Calculated properties

At the PET-OMAD-S+D3(BJ) (machine-learned potential) level, LaAlCl$_6$ (space group #5) shows a softest optical mode frequency at q = 0 (negative if unstable) of -39.37 cm^-1.
At the PET-OMAD-S (machine-learned potential) level, Hf3Zr3Ta2N2 (space group Fmmm) shows a softest optical mode frequency at q = 0 (negative if unstable) of 20.08 cm^-1.
According to rVV10, C$_6$H$_{12}$N$_2$S$_4$ (space group #2) (at 2 GPa) has a softest optical mode frequency at q = 0 (negative if unstable) of 81.03 cm^-1.
At the PET-OMat-S (machine-learned potential) level, HgZn$_3$SeTe$_3$ (space group #38) shows a softest optical mode frequency at q = 0 (negative if unstable) of 18.46 cm^-1.
According to MACE-MPA-0 (machine-learned potential), Sc6N (space group P-31m) has a softest optical mode frequency at q = 0 (negative if unstable) of 132.6 cm^-1.
According to SevenNet-0 (machine-learned potential), Y$_2$TaAs$_3$O (space group #71) has a softest optical mode frequency at q = 0 (negative if unstable) of 22.97 cm^-1.
At the vdW-DF-cx level, Ga2Se2S (space group R3m) shows a softest optical mode frequency at q = 0 (negative if unstable) of 32.39 cm^-1.
According to MACE-MPA-0 (machine-learned potential), Rb2BaPtO4 (space group I-4m2) has a softest optical mode frequency at q = 0 (negative if unstable) of -34.64 cm^-1.
According to PET-OMat-S (machine-learned potential), Cu$_3$AuZn (space group #15) has a softest optical mode frequency at q = 0 (negative if unstable) of 45.09 cm^-1.
At the SevenNet-0 (machine-learned potential) level, MnCo4Al5 (space group P4/mmm) shows a softest optical mode frequency at q = 0 (negative if unstable) of 90.93 cm^-1.
According to PBEsol, K2SrCdSb2 (space group P-4m2) has a softest optical mode frequency at q = 0 (negative if unstable) of 58.97 cm^-1.
According to MACE-MPA-0 (machine-learned potential), LiHfIrGe (space group #216) has a softest optical mode frequency at q = 0 (negative if unstable) of 144.3 cm^-1.
At the Stillinger-Weber (force field) level, ordered HgS$_{0.25}$Te$_{0.75}$ (space group #215) shows a softest optical mode frequency at q = 0 (negative if unstable) of 53.36 cm^-1.
According to EAM (force field), CoCu$_3$Al$_3$ (space group #160) (remark: doubtful: it relaxed to a cell whose proportions differ from the given one's by over 8%) has a softest optical mode frequency at q = 0 (negative if unstable) of 40.87 cm^-1.
According to rev-vdW-DF2, HfTi$_2$S$_2$Se$_4$ (space group #156) has a softest optical mode frequency at q = 0 (negative if unstable) of 23.30 cm^-1.
At the PET-OMat-S (machine-learned potential) level, Ni$_9$GeSb$_2$ (space group #123) shows a softest optical mode frequency at q = 0 (negative if unstable) of 82.34 cm^-1.
At the r2SCAN+D3(BJ) level, C$_6$Al$_2$Cl$_{10}$N$_2$S$_4$ (space group #2) (at 0.5 GPa) shows a softest optical mode frequency at q = 0 (negative if unstable) of 37.75 cm^-1.
At the LDA level, ordered AlSe$_{0.5}$S$_{0.5}$ (space group #164) shows a softest optical mode frequency at q = 0 (negative if unstable) of 23.12 cm^-1.
According to WC, NaCuSe (space group #194) has a softest optical mode frequency at q = 0 (negative if unstable) of 48.64 cm^-1.
According to PET-OMat-S (machine-learned potential), V$_5$WFe$_4$ (space group #123) has a softest optical mode frequency at q = 0 (negative if unstable) of 64.13 cm^-1.
At the MACE-MPA-0 (machine-learned potential) level, CuCdZn5O7 (space group R3m) shows a softest optical mode frequency at q = 0 (negative if unstable) of 29.58 cm^-1.
According to PET-OMat-S+D3(BJ) (machine-learned potential), C$_{16}$H$_6$F$_4$N$_2$O$_2$ (space group #14) has a softest optical mode frequency at q = 0 (negative if unstable) of 48.31 cm^-1.
According to PET-MAD-S 1.6 (machine-learned potential), AuTaF$_6$ (space group #132) has a softest optical mode frequency at q = 0 (negative if unstable) of -49.44 cm^-1.
At the PET-MAD-S 1.6 (machine-learned potential) level, Ta$_2$VMo$_5$ (space group #139) shows a softest optical mode frequency at q = 0 (negative if unstable) of 119.2 cm^-1.